Simulation summary

| crystal | case | theory | remark | lg(k$_{rev}$/s⁻¹) at 300 °C, site-normalised, unit coverages |
|---|---|---|---|---|
| the reaction SiH4* → SiH3* + H* on Mo(110) precovered with 3.6 Br per nm² | 1.12 nm² cell | harmonic transition-state theory on RPBE//rev-vdW-DF2 | an adsorbed state may be short-lived | 7.4 |
| surface reaction CHCHCHCHCH_ads → CHCHCHCCH_ads + H_ads on NiSi(010) terminated by both Ni and Si atoms (axis convention b < a < c) | - | harmonic transition-state theory on RPBE//rev-vdW-DF2 | - | 2.9 |
| reaction Si3H8* + Cl* → SiH3SiH2SiH2* + HCl* on Si-terminated C54-TiSi2(111) precovered with 10.3 Cl per nm² | surface cell area 1.36 nm² | harmonic transition-state theory on rev-vdW-DF2 | this method missed its lab check on clean surfaces' barriers; the surface itself rearranges; the layer rearranges into a lower form than its reference; an adsorbed state may be short-lived; the layer has a lower arrangement that the search missed; the barrier may be too high, as the path starts above the reactants' lowest state; may include a further rebuilding of the surface | -6.8 |
| dissociation of adsorbed AlFI$_{2}$ into adsorbed AlFI and I on the Al/Rh-terminated RhAl(110) surface | - | harmonic transition-state theory on RPBE//rev-vdW-DF2 | a pose with a barely broken bond is lower | 9.9 |